Computed values

When intermetallic Hf6FeIn2 in P-62m is calculated with r2SCAN meta-GGA, the nearest neighbours (Hf–Fe) is 2.58 Å and the nearest neighbours (Hf–In) is 3.02 Å.

When strontium cobalt rhodium phosphide (SrCoRhP2) in I-4m2 is calculated with r2SCAN meta-GGA, the nearest neighbours (Co–P) is 2.28 Å, the nearest neighbours (Rh–P) is 2.28 Å and the nearest neighbours (Sr–P) is 3.26 Å.

We ran r²SCAN+U on VK2Br2F4 in Fmmm and found that its nearest neighbours (V–F) is 1.83 Å, its nearest neighbours (V–Br) is 2.53 Å and its nearest neighbours (K–F) is 2.69 Å.

When intermetallic MnAu2Zn in P4/mmm is calculated with r2SCAN meta-GGA, the nearest neighbours (Au–Zn) is 2.76 Å and the nearest neighbours (Mn–Au) is 2.76 Å.

When Bi3OTe3 in P63/m is calculated with r²SCAN+rVV10, the nearest neighbours (Bi–O) is 2.22 Å and the nearest neighbours (Bi–Te) is 3.04 Å.

When thallium neodymium dysprosium sulfide (Tl4Nd3DyS8) in R-3m is calculated with r²SCAN+rVV10, the nearest neighbours (Dy–S) is 2.77 Å, the nearest neighbours (Nd–S) is 2.83 Å and the nearest neighbours (Tl–S) is 3.21 Å.

When CaK2GeCl6 in R3 is calculated with r²SCAN+rVV10, the nearest neighbours (Ge–Cl) is 2.65 Å, the nearest neighbours (Ca–Cl) is 2.69 Å and the nearest neighbours (K–Cl) is 3.09 Å.

We ran r2SCAN meta-GGA on KLuC2O6 in C2/c and found that its nearest neighbours (C–O) is 1.26 Å, its nearest neighbours (Lu–O) is 2.23 Å and its nearest neighbours (K–O) is 2.76 Å.

When CuAsO3 in R-3 is calculated with r2SCAN meta-GGA, the nearest neighbours (As–O) is 1.86 Å and the nearest neighbours (Cu–O) is 2.01 Å.

We ran r2SCAN meta-GGA on intermetallic La5Fe2Au in I4/mcm and found that its nearest neighbours (Fe–Fe) is 2.30 Å, its nearest neighbours (La–Fe) is 3.07 Å and its nearest neighbours (La–Au) is 3.26 Å.

When barium gold phosphide (Ba3AuP) in P21/m is calculated with r²SCAN+rVV10, the nearest neighbours (Ba–P) is 3.09 Å and the nearest neighbours (Ba–Au) is 3.25 Å.

We ran r2SCAN meta-GGA on calcium titanium oxide (CaTiO3) in R-3 and found that its nearest neighbours (Ti–O) is 1.88 Å and its nearest neighbours (Ca–O) is 2.28 Å.

When intermetallic TaRu2Zn in P4/mmm is calculated with r2SCAN meta-GGA, the nearest neighbours (Ru–Zn) is 2.66 Å and the nearest neighbours (Ta–Ru) is 2.66 Å.

When rubidium molybdenum sulfide (RbMo3S3) in P63/m is calculated with r2SCAN meta-GGA, the nearest neighbours (Mo–S) is 2.49 Å and the nearest neighbours (Rb–S) is 3.51 Å.

We ran r²SCAN+rVV10 on Ge(N2H6)F6·H2O in Pnma and found that its nearest neighbours (H–O) is 0.98 Å, its nearest neighbours (N–H) is 1.03 Å, its nearest neighbours (H–F) is 1.67 Å and its nearest neighbours (Ge–F) is 1.77 Å.

We ran r2SCAN meta-GGA on Ba3SrIn4 in P4/mmm and found that its nearest neighbours (Sr–In) is 3.52 Å and its nearest neighbours (Ba–In) is 3.67 Å.

We ran r2SCAN meta-GGA on intermetallic Ag5Au2 in C2/c and found that its nearest neighbours (Ag–Ag) is 2.89 Å and its nearest neighbours (Ag–Au) is 2.89 Å.

When intermetallic LaCo4Sn6 in I-42m is calculated with r2SCAN meta-GGA, the nearest neighbours (Co–Sn) is 2.51 Å and the nearest neighbours (La–Co) is 3.26 Å.

We ran r2SCAN meta-GGA on intermetallic Au4InBi in Cmcm and found that its nearest neighbours (Au–In) is 2.81 Å, its nearest neighbours (Au–Au) is 2.82 Å and its nearest neighbours (Au–Bi) is 2.95 Å.

When ordered BaMg2In1.5Ga0.5 in P-4m2 is calculated with r2SCAN meta-GGA, the nearest neighbours (Mg–Ga) is 2.88 Å, the nearest neighbours (Mg–In) is 2.88 Å and the nearest neighbours (Ba–Mg) is 3.74 Å.

When rubidium bismuth gold chloride (Rb2BiAuCl6) in P1 is calculated with r²SCAN+rVV10, the nearest neighbours (Au–Cl) is 2.28 Å, the nearest neighbours (Bi–Cl) is 2.57 Å and the nearest neighbours (Rb–Cl) is 3.25 Å.

When yttrium ruthenium zinc carbide (Y2RuZnC) in P4/mmm is calculated with r2SCAN meta-GGA, the nearest neighbours (Ru–C) is 1.94 Å, the nearest neighbours (Y–C) is 2.48 Å and the nearest neighbours (Y–Zn) is 3.14 Å.

We ran r²SCAN+rVV10 on RaTeF in C2/m and found that its nearest neighbours (Te–Te) is 2.74 Å and its nearest neighbours (Ra–F) is 2.77 Å.

We ran r2SCAN meta-GGA on FrIF4 in I4/mcm and found that its nearest neighbours (I–F) is 2.04 Å and its nearest neighbours (Fr–F) is 3.15 Å.